Computed values

formula	symmetry	case	functional	remark	result
H2O2/hydroxylated m-HfO2(-111), OH density 2.3 nm⁻² terminal and 2.3 nm⁻² bridging	-	non-dissociative adsorption, θ = 0.76 nm⁻²	rev-vdW-DF2//r²SCAN+rVV10	not checked against measurements	ΔE_ads (negative means binding) -1.40 eV
CH3-terminated amorphous SiO2 (4.1 Si-CH3 nm⁻²)	-	N atom (in a molecule with no bond to the surface; bonded to H and 2 C; donating an H bond to O) of intact adsorbed imidazole, adsorbate coverage of 0.69 per nm²	HSE06 ΔSCF on r²SCAN+rVV10 geometries	not checked against measurements; one small patch, and a learned potential made the glass	core-level N 1s binding-energy shift (relative to N bonded to H and 2 C in gaseous imidazole) -1.64 eV
beta-Si3N4	P63/m	N on Si's site, net spin 1 μB at charge 0 and 0 μB at charge -1, in a metastable form at charge -1	HISS	from an extrapolated curve; such barriers missed their lab check, and real ones can be far lower	classical hole capture barrier at charge -1 from the configuration coordinate diagram 1.60 eV
step in which adsorbed Al(CH3)3 and adsorbed CuCl react to give adsorbed Al(CH3)3Cl and adsorbed Cu on Al-terminated θ-CuAl2(001)	-	-	harmonic transition-state theory on optB88-vdW//rev-vdW-DF2	the same calculation in rev-vdW-DF2 missed its lab check on barriers	base-10 logarithm of the per-site forward rate constant in s⁻¹ at 200 °C and unit coverages 7.7; base-10 logarithm of the per-site forward rate constant in s⁻¹ at 300 °C and unit coverages 8.5; base-10 logarithm of the per-site forward rate constant in s⁻¹ at 400 °C and unit coverages 9.0
H-passivated Si(100)-2×1 with each dimer atom bonded to one H	-	reaction Si-H* + SnCl4 → Si-SnCl3* + HCl, surface cell area 1.18 nm²	HSE06-D3(BJ)//r²SCAN+rVV10	not checked against measurements	reaction energy from the separated reactants to the separated products -0.62 eV
one added water molecule (whole or as two hydroxyls) in amorphous InGaZnO4 of low density (5.53 g/cm³)	-	Fermi level at the conduction band minimum, against water vapour	HSE	a learned potential made the glass; not checked against measurements, and a related check on crystals missed; without dispersion	standard deviation over sites beside voids of the formation energy (charge 0, as two hydroxyls) 0.28 eV; standard deviation over sites beside voids of the formation energy (charge 0, as a whole molecule) 0.19 eV
Hf0.5Zr0.5O2:Y (Pca2₁, 6.25% cation-site substitution, 1.56% of O sites vacant for charge balance)	-	biaxially strained (-3%) (001) film, one Hf15Zr15Y2O63 special quasi-random supercell, monodomain state, direction 1 the long axis and direction 3 the polar axis, with P measured from fluorite	r²SCAN	not checked against measurements	elastic modulus C11 450 GPa; elastic modulus C22 392 GPa; elastic modulus C33 428 GPa; elastic modulus C23 157 GPa; elastic modulus C13 146 GPa; elastic modulus C12 213 GPa
O interstitial in amorphous In-Ga-Zn-O (In:Ga:Zn = 5:1:3)	-	at a site where it rests at charge 0 as a peroxide ion, with O bonded to Ga at 2.03 Å, Zn at 2.14 Å, In at 2.37 Å, and O bonded to Zn at 2.13 Å, Zn at 2.21 Å, In at 2.31 Å	r²SCAN	a learned potential made the glass; not checked against measurements, and a related check on crystals missed; the RPA puts such levels lower in energy; one site in one model	E_CBM - E(0/2−) 0.50 eV
gaseous C2H5Br	-	name: bromoethane	ωB97X-D3(BJ)	-	Hirshfeld fragment charge q(CH3) 0.03 e; Hirshfeld fragment charge q(CH2) 0.04 e; Hirshfeld atomic charge of Br -0.07 e
the reaction CH3NCH2* → CH3NCH* + H* on Al-terminated RuAl(100)	-	-	harmonic transition-state theory on r²SCAN+rVV10//rev-vdW-DF2	the same calculation in rev-vdW-DF2 missed its lab check on barriers	base-10 logarithm of the forward reaction rate constant in s⁻¹ at 200 °C 8.8; base-10 logarithm of the forward reaction rate constant in s⁻¹ at 300 °C 9.6; base-10 logarithm of the forward reaction rate constant in s⁻¹ at 400 °C 10.2; log10 of the backward rate constant in site⁻¹ s⁻¹ at 300 °C and unit coverages 10.0; reactive sticking coefficient at 300 °C (log10) 0.0
Ga–O bond cleavage in GaF2(H2O)-OGa(OH)2(H2O) (a cluster model of Ga2O3) by H2O2 in aqueous solution with the reagent's O–O bond left intact	-	3 additional explicit H₂O, etchant at 1 mol L⁻¹, path starting with binding of the new group at the metal center	ωB97M-V/C-PCM//B3LYP-D4	this method missed its lab check; the metal has fewer neighbors than in many solids, so may react far more easily than its film; the metal may hold too few waters; ωB97M-V's barriers on metals are below measured ones; forms with a further bridge, which can be much lower, were left out	Gibbs free energy barrier at 25 °C (largest rise from the reactants or any preceding minimum) 54.4 kJ/mol; per-bond log10 TST rate (rate in s⁻¹) for 1 M etchant at T = 25 °C 3.3
exit-channel complex of the gas-phase Ir(CH2CHCH2)(CO)3 + Si2H6 → Ir(SiH3)(CO)3 + SiH3CH2CHCH2 silylation	-	spin singlet	PBE0-D3(BJ)//ωB97X-D3(BJ)	not checked against measurements	H_rel (298 K, separated reactants as zero) -102.9 kJ/mol
SiH2Cl2 on the Si-terminated (110) surface of Mo5Si3	-	-	r²SCAN+rVV10//rev-vdW-DF2	the same calculation in rev-vdW-DF2 missed its lab check on binding energies	harmonic Gibbs free energy of adsorption at 10 Pa and 200 °C -0.27 eV; harmonic Gibbs free energy of adsorption at 10 Pa and 300 °C -0.02 eV; harmonic Gibbs free energy of adsorption at 10 Pa and 400 °C 0.23 eV
Cu	No. 225	kink on the close-packed B-type step (triangular microfacet) on the (111) surface, from the unreconstructed (13 15 7) vicinal surface, kink spacing 8.8 Å, terrace width 7.3 Å	GGA-PBEsol	the same calculation in r2SCAN+rVV10 missed its lab check; not converged with the slab's thickness or the k-mesh	energy cost of forming a single kink 149 meV; average thermal kink spacing estimated at 25 °C for non-interacting kinks 43 nm; average thermal kink spacing estimated at 200 °C for non-interacting kinks 5.2 nm; average thermal kink spacing estimated at 400 °C for non-interacting kinks 1.9 nm
diamond (C)	-	substitutional copper impurity (CuC), lowest-energy structure taken separately for each charge	r²SCAN	-	lowest principal elastic dipole moment at charge -2 and EF = Ev (positive sign: defect expands the lattice) 19.4 eV; median eigenvalue of Pij for q = -2 and EF = Ev (positive = lattice expansion) 31.7 eV; largest elastic dipole eigenvalue at charge -2, Fermi energy at the valence-band maximum (positive if the lattice expands) 31.7 eV
bixbyite In2O3	-	nitrogen on the oxygen site (NO), lowest-energy structure taken separately for each charge	HSE	not checked against measurements	relaxation volume in charge state 0 2.5 Å³
self-supporting (112)-cut sheet of tetragonal anatase (I41/amd) TiO2 made up of 3 layers of cations	-	clean slab	r²SCAN+rVV10	not checked against measurements	mean bond distance from surface O to its 2 nearest-neighbor cations 1.84 Å; average Bader charge of 2-fold coordinated surface O -1.07 e; mean bond distance from surface O to its 3 nearest-neighbor cations 1.95 Å; average Bader charge of 3-fold coordinated surface O -1.15 e
the Σ9 (110) twist grain boundary in fcc Al	-	-	GGA-PBEsol	not checked against measurements; the cut leaves faces that lie above the crystal's plain ones	work of separation 1.83 J/m2
XeF2 adsorbed on amorphous Al2O3 with 7.2 F per nm²	-	coverage 0.90 per nm², intact	r²SCAN+rVV10	one small patch, and a learned potential made the glass; the surface is metastable, as it has a lower form; at best metastable, as a reacted form is lower in r2SCAN+rVV10	surface deformation energy 0.44 eV; adsorbate strain energy (distortion/interaction analysis) 0.25 eV; interaction energy (E_int) of the distorted fragments, adsorbate and surface -2.10 eV; nonlocal correlation contribution to the adsorption energy (dispersion) -0.21 eV; adsorption-induced change in zero-point energy 0.03 eV; largest harmonic wavenumber of the adsorbed species 590 cm-1
gas-phase reaction GeH3Cl → GeH2 + HCl	-	-	PBE0-D3(BJ)	not checked against measurements; the saddle lies below the separated products	ΔH‡_298K for a single step 214.1 kJ/mol; ΔS‡ (298 K, 1 bar), one step 16 J/(mol K)
In-Ga-Zn oxide (amorphous, 3:1:1 metal atomic ratio)	-	O atom (bonded to 2 In and 1 Ga at 1.82 to 2.13 Å), quenched structure 4, no defects	LAK on r²SCAN geometries	such values missed their lab check; a learned potential made the glass	nuclear quadrupole coupling constant C_Q of ¹⁷O 4.87 MHz
clean Ru(0001) surface	-	reaction Ru(EtCp)(dmpd) → C14H19Ru* + H* (by C-H scission; Ru(EtCp)(dmpd) = (2,4-dimethylpentadienyl)(ethylcyclopentadienyl)ruthenium) at a full inhibitor layer of acetic acid (bound by AcOH → C2H3O2* + ½ H2; 7.6 per nm²), less one molecule per cell,, A = 1.57 nm², P = 10 Pa	transition-state theory on optB88-vdW//r²SCAN+rVV10	not checked against measurements; a product has no bond to the surface, and might desorb; assumes that the H is carried off; with estimated vibrations	log10(r_net / s⁻¹) per site at 150 °C, competing reactions neglected -12.3; log10(r_net / s⁻¹) per site at 250 °C, competing reactions neglected -10.2; log10(r_net / s⁻¹) per site at 350 °C, competing reactions neglected -8.7
O vacancy with 2 added F atoms near the amorphous HfO2/amorphous InGa3Zn2O8 interface	-	within non-crystalline HfO2, 2.0 Å from interface no. 1	r²SCAN	one site in one model; a metastable level in HSE06; the glass itself may hold the carrier; the same calculation in HSE06 missed its lab check	+1/0 CTL referenced to the VBM of amorphous InGa3Zn2O8 0.65 eV
gas-phase dissociative ionization e⁻ + HfI(NMe2) → HfI + NMe2⁺ + 2 e⁻	-	-	r²SCAN-D4//ωB97X-D3(BJ)	not checked against measurements; a ground state's spin is unsure; the ion is taken intact, though it has a lower isomer	thermochemical onset at 0 K 12.75 eV
CH3C(O)NCH2 on Ni(111)	-	-	detailed balance with unit sticking on r²SCAN+rVV10//rev-vdW-DF2	the same calculation in rev-vdW-DF2 missed its lab check on binding energies	log₁₀ of the desorption rate coefficient in s⁻¹ at 200 °C -8.5; log₁₀ of the desorption rate coefficient in s⁻¹ at 300 °C -3.7; log₁₀ of the desorption rate coefficient in s⁻¹ at 400 °C -0.4
polar orthorhombic (Pca21) Hf0.5Zr0.5O2 with Mg on 3.12% of the cation sites and compensating vacancies on 1.56% of the O sites	-	clamped to the polar phase's (111) plane at +1% biaxial strain, in its own lowest orientation, one quasi-random Zr16Hf15MgO63 cell	GGA-PBEsol	not checked against measurements	total energy difference with respect to the Pca2_1 ferroelectric film 0.0 meV per formula unit
Mn–I pair (neutral atoms, isolated)	-	lowest state found, E_int/Vnn, with Vnn the nuclear repulsion energy	scalar-relativistic r²SCAN	not checked against measurements	ratio of the interatomic potential to the unscreened nuclear Coulomb repulsion at 0.7 Å 0.0238; ratio of the interatomic potential to the unscreened nuclear Coulomb repulsion at 0.8 Å 0.0169; ratio of the interatomic potential to the unscreened nuclear Coulomb repulsion at 0.9 Å 0.0123; ratio of the interatomic potential to the unscreened nuclear Coulomb repulsion at 1 Å 0.00887; ratio of the interatomic potential to the unscreened nuclear Coulomb repulsion at 1.1 Å 0.00628; ratio of the interatomic potential to the unscreened nuclear Coulomb repulsion at 1.2 Å 0.00451
S–W pair (neutral atoms, isolated)	-	lowest electronic state found, unrestricted calculation	scalar-relativistic r²SCAN	-	spin-squared expectation value ⟨S²⟩ at 2 Å 6.05
the gas-phase reaction Hf(NEt2)4 + NH3 → Hf(NH2)(NEt2)3 + HNEt2	-	-	transition-state theory on PBE0-D3(BJ)	not checked against measurements; the barrier from the reactants' complex may be much higher	log10 of the pseudo-first-order rate coefficient (s⁻¹) at 200 °C under 100 Pa of the co-reactant 0.0; log10 of the pseudo-first-order rate coefficient (s⁻¹) at 300 °C under 100 Pa of the co-reactant 0.4; log10 of the pseudo-first-order rate coefficient (s⁻¹) at 400 °C under 100 Pa of the co-reactant 0.6
W5Si3	I4/mcm	0.2 at.% excess Si	r²SCAN + transition-state theory with r²SCAN vibrations	this method missed its lab check on diffusion in compounds; leaves out a mechanism that could be faster; a lower path may exist	activation energy for net-transport (non-tracer) diffusion of W along the c axis at 300 °C 3.00 eV; log10 D_W (cm²/s) at 100 °C, ∥ c, net transport, not tracer -43.1; log10 D_W (cm²/s) at 300 °C, ∥ c, net transport, not tracer -29.0; log10 D_W (cm²/s) at 400 °C, ∥ c, net transport, not tracer -25.1; D0,c(W), net-transport diffusivity, not tracer 0.003 cm²/s; ΔV* for W diffusion ∥ c (net transport, not tracer) 0.01 atomic volumes
Al substituting for Hf paired with an O vacancy at the 180° domain wall on (010) in polar orthorhombic (Pca2₁) HfO2	-	X2^- mode changes sign across the DW, polar layers unshifted (locally Pbca), q = +1, pair at (0, 0, 0) and (-0.25, -0.25, -0.25) in the nonpolar reference cell, O_3c site, 1 pair/53 Å² of DW	r²SCAN on r²SCAN+rVV10 geometries	not checked against measurements; the defect partly reverses its neighbours; the defect changes its form as the wall passes; a layer can be half reversed, so the wall's places are only nominal; uncorrected for its images' field, which can attract the wall	defect–domain-wall binding energy (positive = attractive) -0.069 eV
Si(GeH3)3–GeH3 + H2O (aqueous Si–Ge cleavage, SiGe cluster model)	-	extra explicit H2O: 3, medium: pure water, mechanism: direct with no adduct	LC-ωPBE-D3(BJ)/SMD//B3LYP-D4	this method missed its lab check; rough, as its top isn't a saddle; ωB97M-V's barriers for Ge and SiGe are far above those from measured etch rates	Gibbs free energy barrier at 25 °C (largest rise from the reactants or any preceding minimum) 155.2 kJ/mol; decadic logarithm of the Eyring–Polanyi rate per bond in s⁻¹ at 25 °C in neat water -14.4